{"compound": "iridium monosilicide (IrSi)", "space_group": "Pnma", "system": "vacancy-mediated migration of Pt, Ir-substitutional, in a pair with V_Ir, axes chosen so that c > a > b", "method": "PBEsol on r2SCAN geometries", "remark": "not checked against measurements; an upper bound; activation energies built on it missed their lab check", "migration barrier (along [010]) [eV]": 3.15, "upper bound on the migration barrier (in all three dimensions) [eV]": 3.28, "top of the highest hop in which the guest moves (above the lowest guest-vacancy pair) [eV]": 2.79}
{"compound": "Ta", "space_group": "P42/mnm", "system": "Pd migration by the interstitial mechanism", "method": "RPBE on r2SCAN geometries", "remark": "not checked against measurements; activation energies built on it missed their lab check", "migration barrier (in all three dimensions) [eV]": 1.11}
{"compound": "diffusion of the pair of substitutional S and a vacancy on Si sites along the (112)[1-10] symmetric tilt grain boundary in C11b WSi2", "method": "GGA-PBEsol", "remark": "not checked against measurements", "migration barrier (along [1-10]) [eV]": 2.46, "migration barrier (along [11-1]) [eV]": 3.31, "migration barrier in the easiest direction minus the bulk's [eV]": 1.24, "migration barrier in the easiest direction minus the bulk's, plus the segregation energy [eV]": -1.15}
{"compound": "niobium nitride (NbN)", "space_group": "P6̄m2", "system": "vacancy-mediated migration of Ca, substituting for Nb, as a complex with a vacant Nb site", "method": "r2SCAN meta-GGA", "remark": "not checked against measurements; a structure wasn't relaxed in its final electronic state; activation energies built on it missed their lab check", "migration barrier (within the (001) plane) [eV]": 3.13, "upper bound on the migration barrier (in all three dimensions) [eV]": 3.60, "top of the highest hop in which the guest moves (above the lowest guest-vacancy pair) [eV]": 1.03}
{"compound": "vanadium nitride (VN)", "space_group": "P6̄m2", "system": "interstitial Ag diffusion", "method": "RPBE on r2SCAN geometries", "remark": "not checked against measurements; a lower path may be missing", "migration barrier (in all three dimensions) [eV]": 1.31, "solution energy at the highest saddle (against bulk Ag) [eV]": 15.79, "migration barrier as a true interstitial, never resting on a host atom's site [eV]": 1.25}
{"compound": "Ti₂AlC", "space_group": "P6₃/mmc", "system": "interstitial Fe diffusion", "method": "optB86b-vdW on r2SCAN geometries", "remark": "not checked against measurements", "migration barrier (within the (001) plane) [eV]": 0.37, "upper bound on the migration barrier (in all three dimensions) [eV]": 4.57, "solution energy at the highest saddle (against bulk Fe) [eV]": 1.59}
{"compound": "tungsten carbide (WC)", "space_group": "P6̄m2", "system": "interstitial vanadium diffusion", "method": "r2SCAN meta-GGA", "remark": "not checked against measurements", "migration barrier (within the (001) plane) [eV]": 2.35, "migration barrier (in all three dimensions) [eV]": 3.03, "solution energy at the highest saddle (against bulk V) [eV]": 10.82}
{"compound": "TiAl3", "space_group": "I4/mmm", "system": "Sb migration by the vacancy mechanism, on Al's site, paired with a vacancy of Al", "method": "r2SCAN meta-GGA", "remark": "not checked against measurements; an upper bound; activation energies built on it missed their lab check", "migration barrier (within the (001) plane) [eV]": 1.10, "upper bound on the migration barrier (in all three dimensions) [eV]": 1.84, "top of the highest hop in which the guest moves (above the lowest guest-vacancy pair) [eV]": 0.95}
{"compound": "rhombohedral LaAlO3", "space_group": "R-3c", "system": "Mn migration by the interstitial mechanism, path: the lowest for long-range travel, charge +2", "method": "GGA-PBEsol", "remark": "not checked against measurements", "migration barrier [eV]": 2.24}
{"compound": "rhenium (Re)", "space_group": "P6₃/mmc", "system": "vacancy-mediated migration of Na, substituting for Re, as a complex with a vacant Re site", "method": "r2SCAN meta-GGA", "remark": "not checked against measurements", "migration barrier (within the (001) plane) [eV]": 1.60, "upper bound on the migration barrier (in all three dimensions) [eV]": 1.75, "top of the highest hop in which the guest moves (above the lowest guest-vacancy pair) [eV]": 0.29, "solute-vacancy binding energy (positive if they attract) [eV]": 0.46}
{"compound": "TiSi", "space_group": "Pnma", "system": "Zn migration by the vacancy mechanism, on Si's site, paired with a vacancy of Si, axes b < c < a", "method": "r2SCAN meta-GGA", "remark": "not checked against measurements; activation energies built on it missed their lab check", "migration barrier (along [100]) [eV]": 3.01, "upper bound on the migration barrier (in all three dimensions) [eV]": 3.10, "top of the highest hop in which the guest moves (above the lowest guest-vacancy pair) [eV]": 2.89}
{"compound": "diffusion of the pair of substitutional P and a vacancy on Ni sites along the Σ9 (221)[1-10] symmetric tilt grain boundary in CsCl-type NiAl", "method": "RPBE", "remark": "not checked against measurements; a lower path may exist", "migration barrier (along [1-10]) [eV]": 1.82}
{"compound": "diffusion of the pair of substitutional Ge and a vacancy on Al sites along the Σ3 (112)[1-10] symmetric tilt grain boundary in L12 Al3Sc", "method": "GGA-PBEsol", "remark": "not checked against measurements", "migration barrier (along [1-10]) [eV]": 1.31, "migration barrier (along [11-1]) [eV]": 1.42, "migration barrier in the easiest direction minus the bulk's [eV]": 0.15, "migration barrier in the easiest direction minus the bulk's, plus the segregation energy [eV]": -0.65}
{"compound": "zirconium disilicide (ZrSi₂)", "space_group": "Cmcm", "system": "vacancy-mediated migration of Pt, substitutional on the Si site, bound to V_Si, lattice parameters c < a < b", "method": "r2SCAN meta-GGA", "remark": "not checked against measurements; activation energies built on it missed their lab check", "migration barrier (along [001]) [eV]": 1.67, "upper bound on the migration barrier (within the (010) plane) [eV]": 1.72, "upper bound on the migration barrier (in all three dimensions) [eV]": 2.17, "top of the highest hop in which the guest moves (above the lowest guest-vacancy pair) [eV]": 1.56}
{"compound": "Mo₃Al", "space_group": "Pm3̄n", "system": "vacancy-mediated migration of Mn, substituting for Mo, as a complex with a vacant Mo site", "method": "RPBE on r2SCAN geometries", "remark": "not checked against measurements; an upper bound; activation energies built on it missed their lab check", "migration barrier (along [010]) [eV]": 2.94, "upper bound on the migration barrier (in all three dimensions) [eV]": 2.94, "top of the highest hop in which the guest moves (above the lowest guest-vacancy pair) [eV]": 2.28}
{"compound": "tungsten (W)", "space_group": "Pm3̄n", "system": "vacancy-mediated migration of Bi, substituting for W, as a complex with a vacant W site", "method": "RPBE on r2SCAN geometries", "remark": "not checked against measurements", "migration barrier (along [010]) [eV]": 3.80, "upper bound on the migration barrier (in all three dimensions) [eV]": 3.91, "top of the highest hop in which the guest moves (above the lowest guest-vacancy pair) [eV]": 2.60, "solute-vacancy binding energy (positive if they attract) [eV]": 1.81}
{"compound": "TiN", "space_group": "Fm-3m", "system": "V migration by the interstitial mechanism", "method": "r2SCAN meta-GGA", "remark": "not checked against measurements", "migration barrier (in all three dimensions) [eV]": 0.32, "solution energy at the highest saddle (against bulk V) [eV]": 8.42}
{"compound": "titanium diboride (TiB₂)", "space_group": "P6/mmm", "system": "interstitial Cd diffusion", "method": "RPBE on r2SCAN geometries", "remark": "not checked against measurements", "migration barrier (within the (001) plane) [eV]": 2.56, "migration barrier (in all three dimensions) [eV]": 3.00, "energy of the true interstitial above the lowest form, where it takes a host atom's site [eV]": 2.30, "migration barrier as a true interstitial, never resting on a host atom's site [eV]": 0.26}
{"compound": "zirconium carbide (ZrC)", "space_group": "Fm3̄m", "system": "vacancy-mediated migration of Os, substituting for C, as a complex with a vacant C site", "method": "r2SCAN meta-GGA", "remark": "not checked against measurements; activation energies built on it missed their lab check", "migration barrier (in all three dimensions) [eV]": 2.29, "top of the highest hop in which the guest moves (above the lowest guest-vacancy pair) [eV]": 2.29}
{"compound": "iridium oxide (IrO₂)", "space_group": "P4₂/mnm", "system": "vacancy-mediated migration of Li, substituting for Ir, as a complex with a vacant Ir site", "method": "r2SCAN meta-GGA", "remark": "not checked against measurements; a structure wasn't relaxed in its final electronic state; activation energies built on it missed their lab check", "migration barrier (along [001]) [eV]": 4.30, "upper bound on the migration barrier (within the (110) plane) [eV]": 4.79, "upper bound on the migration barrier (in all three dimensions) [eV]": 5.23}
{"compound": "silver (Ag)", "space_group": "Fm3̄m", "system": "vacancy-mediated migration of Fe, substituting for Ag, as a complex with a vacant Ag site", "method": "r2SCAN meta-GGA", "remark": "not checked against measurements", "migration barrier (in all three dimensions) [eV]": 0.69, "top of the highest hop in which the guest moves (above the lowest guest-vacancy pair) [eV]": 0.69, "solute-vacancy binding energy (positive if they attract) [eV]": 0.00}
{"compound": "diniobium nitride (Nb₂N)", "space_group": "P3̄1m", "system": "vacancy-mediated migration of Ir, substituting for Nb, as a complex with a vacant Nb site", "method": "r2SCAN meta-GGA", "remark": "not checked against measurements; activation energies built on it missed their lab check", "migration barrier (within the (001) plane) [eV]": 2.93, "upper bound on the migration barrier (in all three dimensions) [eV]": 3.07, "top of the highest hop in which the guest moves (above the lowest guest-vacancy pair) [eV]": 2.23}
{"compound": "rhodium aluminide (RhAl)", "space_group": "Pm3̄m", "system": "vacancy-mediated migration of Bi, substituting for Rh, as a complex with a vacant Rh site", "method": "PBEsol on r2SCAN geometries", "remark": "not checked against measurements; an upper bound; activation energies built on it missed their lab check", "migration barrier (in all three dimensions) [eV]": 3.36, "top of the highest hop in which the guest moves (above the lowest guest-vacancy pair) [eV]": 1.62}
{"compound": "Ti2N", "space_group": "P42/mnm", "system": "V migration by the interstitial mechanism", "method": "PBEsol on r2SCAN geometries", "remark": "not checked against measurements", "migration barrier (along [001]) [eV]": 0.34, "migration barrier (in all three dimensions) [eV]": 1.24, "solution energy at the highest saddle (against bulk V) [eV]": 4.85}